Compound & Symmetry & Case & Theory & Remark & Result \\
\hline
monoclinic HfO$_2$ & - & interstitial Au (Au$_\text{i}$), charge 0, spin 1/2, about C1 symmetry, nucleus: O with 4 Hf at 2.06 to 2.46 Å and 1 Au at 2.35 Å, 2.35 Å from the atom with the most spin & r2SCAN on HSE06 geometries & this charge is never the stable one; in a test radical the isotropic part was over 25% off the all-electron value & isotropic ¹⁷O hyperfine coupling a -63.3 MHz; axial ¹⁷O hyperfine coupling b (A∥ = a + 2b) -12.1 MHz \\
alpha-quartz SiO2 & P3221 & Fe on Si's site, charge -2, spin 2, about C2 symmetry, nucleus: O with 2 Si at 1.61 to 1.65 Å, 4.35 Å from the atom with the most spin, mean of 2 alike & PBEsol on HSE06 geometries & - & isotropic ¹⁷O hyperfine coupling a -0.48 MHz; axial ¹⁷O hyperfine coupling b (A∥ = a + 2b) -0.22 MHz; quadrupole coupling eQVzz/h of ¹⁷O -4.63 MHz; net spin on the atom (in its Voronoi cell) 0.004 electrons \\